First-principles data

Q: What does r²SCAN with spin–orbit coupling give for the Ca-Co-Ga compound CaCo2Ga (R-3m)?
A: The anisotropy constant K is 0.030 MJ/m³ and the magnetocrystalline anisotropy energy is 0.0070 meV per magnetic atom.

Task: estimate the r²SCAN with spin–orbit coupling result for the Fe-Ni-Zn compound FeNi4Zn5 (P4/mmm).
Answer: anisotropy constant K 0.24 MJ/m³ and magnetocrystalline anisotropy energy 0.18 meV per magnetic atom

Q: What does r²SCAN with spin–orbit coupling give for the Cr-Pd-Cu compound CrPd9Cu2 (P4/mmm)?
A: The anisotropy constant K is -0.53 MJ/m³ and the magnetocrystalline anisotropy energy is -0.57 meV per magnetic atom.

Task: estimate the r²SCAN with spin–orbit coupling result for NbNi14Al (P4/mmm).
Answer: anisotropy constant K 0.64 MJ/m³, magnetocrystalline anisotropy energy 0.18 meV per magnetic atom, magnetocrystalline anisotropy field μ₀H_A 3.8 T, κ (magnetic hardness) 2.13 and BH_max limit 35 kJ/m³

Task: estimate the r²SCAN with spin–orbit coupling result for iron (R-3m).
Answer: anisotropy constant K -1.14 MJ/m³ and magnetocrystalline anisotropy energy -0.086 meV per magnetic atom
Experimentally, Fe (Im-3m) has a magnetic anisotropy constant of 0.048 MJ/m³ (298 K).

Task: estimate the r²SCAN with spin–orbit coupling result for the V-Pd-Au compound VPd2Au (Cmcm).
Answer: anisotropy constant K 0.086 MJ/m³ and magnetocrystalline anisotropy energy 0.033 meV per magnetic atom

Q: What does r²SCAN with spin–orbit coupling give for the Fe-Rh-Ir compound Fe6RhIr (P4/mmm)?
A: The anisotropy constant K is -1.17 MJ/m³ and the magnetocrystalline anisotropy energy is -0.12 meV per magnetic atom.

Q: What does r²SCAN with spin–orbit coupling give for ZrMnP (zirconium manganese phosphide) (P-62m)?
A: The anisotropy constant K is 0.011 MJ/m³ and the magnetocrystalline anisotropy energy is 0.0031 meV per magnetic atom.

Q: What does r²SCAN with spin–orbit coupling give for Ba3IrO6 (Fm-3m)?
A: The anisotropy constant K is 1.54 MJ/m³ and the magnetocrystalline anisotropy energy is 1.6 meV per magnetic atom.

Q: What does r²SCAN with spin–orbit coupling give for Sr2CrO3Cl (P4/nmm)?
A: The anisotropy constant K is -0.016 MJ/m³ and the magnetocrystalline anisotropy energy is -0.011 meV per magnetic atom.

Q: What does r²SCAN with spin–orbit coupling give for the Nb-Mn-Rh compound NbMnRh2 (Pmmn)?
A: The anisotropy constant K is 0.27 MJ/m³ and the magnetocrystalline anisotropy energy is 0.10 meV per magnetic atom.

Task: estimate the r²SCAN with spin–orbit coupling result for the Mg-Co-In compound Mg2Co2In (Immm).
Answer: anisotropy constant K 0.16 MJ/m³ and magnetocrystalline anisotropy energy 0.041 meV per magnetic atom

Q: What does r²SCAN with spin–orbit coupling give for the V-Ni-Pt compound V2Ni8Pt (C2/m)?
A: The anisotropy constant K is 0.64 MJ/m³, the magnetocrystalline anisotropy energy is 0.082 meV per magnetic atom, the magnetocrystalline anisotropy field μ₀H_A is 6.9 T, the κ (magnetic hardness) is 3.83 and the BH_max limit is 11 kJ/m³.

Q: What does r²SCAN with spin–orbit coupling give for FeAlO3 (iron aluminum oxide) (Pnma)?
A: The anisotropy constant K is 0.073 MJ/m³ and the magnetocrystalline anisotropy energy is 0.020 meV per magnetic atom.

Q: What does r²SCAN with spin–orbit coupling give for the Cr-Mn-Co compound CrMn2Co (P4/mmm)?
A: The anisotropy constant K is -0.96 MJ/m³ and the magnetocrystalline anisotropy energy is -0.075 meV per magnetic atom.

Q: What does r²SCAN with spin–orbit coupling give for the Y-Co-Cu compound Y2CoCu (P21/m)?
A: The anisotropy constant K is 0.013 MJ/m³ and the magnetocrystalline anisotropy energy is 0.0071 meV per magnetic atom.

Task: estimate the r²SCAN with spin–orbit coupling result for YCo2As2 (yttrium cobalt arsenide) (P4/nmm).
Answer: anisotropy constant K -0.37 MJ/m³ and magnetocrystalline anisotropy energy -0.18 meV per magnetic atom

Task: estimate the r²SCAN with spin–orbit coupling result for the Fe-Ru-Ga compound FeRu4Ga3 (I4/mmm).
Answer: anisotropy constant K 0.029 MJ/m³ and magnetocrystalline anisotropy energy 0.019 meV per magnetic atom

Task: estimate the r²SCAN with spin–orbit coupling result for the Fe-Zn-Al compound Fe2ZnAl (Cmmm).
Answer: anisotropy constant K 0.25 MJ/m³ and magnetocrystalline anisotropy energy 0.039 meV per magnetic atom

Task: estimate the r²SCAN with spin–orbit coupling result for Na6MnO4 (P63mc).
Answer: anisotropy constant K -0.0018 MJ/m³ and magnetocrystalline anisotropy energy -0.0017 meV per magnetic atom

Q: What does r²SCAN with spin–orbit coupling give for the V-Mo-Cr compound V2MoCr (Imm2)?
A: The anisotropy constant K is 0.10 MJ/m³ and the magnetocrystalline anisotropy energy is 0.018 meV per magnetic atom.

Q: What does r²SCAN with spin–orbit coupling give for VCoP (vanadium cobalt phosphide) (Pnma)?
A: The anisotropy constant K is 0.045 MJ/m³ and the magnetocrystalline anisotropy energy is 0.0095 meV per magnetic atom.

Task: estimate the r²SCAN with spin–orbit coupling result for Ac2MgRuO6 (actinium magnesium ruthenium oxide) (Fm-3m).
Answer: anisotropy constant K -3.26 MJ/m³ and magnetocrystalline anisotropy energy -2.6 meV per magnetic atom

Task: estimate the r²SCAN with spin–orbit coupling result for the Ti-Ta-Fe compound Ti4TaFe5 (P4/mmm).
Answer: anisotropy constant K 0.13 MJ/m³ and magnetocrystalline anisotropy energy 0.051 meV per magnetic atom

Q: What does r²SCAN with spin–orbit coupling give for CaCo9Si4 (calcium cobalt silicide) (I4/mcm)?
A: The anisotropy constant K is 0.55 MJ/m³, the magnetocrystalline anisotropy energy is 0.064 meV per magnetic atom, the magnetocrystalline anisotropy field μ₀H_A is 2.2 T, the κ (magnetic hardness) is 1.30 and the BH_max limit is 80 kJ/m³.

Q: What does r²SCAN with spin–orbit coupling give for the Y-Mg-Co compound Y2MgCo (P4/mmm)?
A: The anisotropy constant K is -0.046 MJ/m³ and the magnetocrystalline anisotropy energy is -0.028 meV per magnetic atom.

Task: estimate the r²SCAN with spin–orbit coupling result for Ca2Co6P5 (calcium cobalt phosphide) (I4/mmm).
Answer: anisotropy constant K -0.15 MJ/m³ and magnetocrystalline anisotropy energy -0.080 meV per magnetic atom

Task: estimate the r²SCAN with spin–orbit coupling result for the Ti-Co-Pd compound TiCoPd (C2/m).
Answer: anisotropy constant K 0.17 MJ/m³ and magnetocrystalline anisotropy energy 0.044 meV per magnetic atom

Q: What does r²SCAN with spin–orbit coupling give for schreibersite (triiron phosphide)?
A: The anisotropy constant K is 0.16 MJ/m³, the magnetocrystalline anisotropy energy is 0.015 meV per magnetic atom, the magnetocrystalline anisotropy field μ₀H_A is 0.22 T and the BH_max limit is 279 kJ/m³.
When it is measured, the magnetic anisotropy constant is -0.55 MJ/m³ (tetragonal, 293 K).

Task: estimate the r²SCAN with spin–orbit coupling result for WFePt4 (P4/mmm).
Answer: anisotropy constant K 2.44 MJ/m³ and magnetocrystalline anisotropy energy 1.4 meV per magnetic atom

Task: estimate the r²SCAN with spin–orbit coupling result for PdPt2Ag (R-3m).
Answer: anisotropy constant K -1.38 MJ/m³ and magnetocrystalline anisotropy energy -0.53 meV per magnetic atom

Task: estimate the r²SCAN with spin–orbit coupling result for FeIn2SbO7 (Imma).
Answer: anisotropy constant K 0.20 MJ/m³ and magnetocrystalline anisotropy energy 0.16 meV per magnetic atom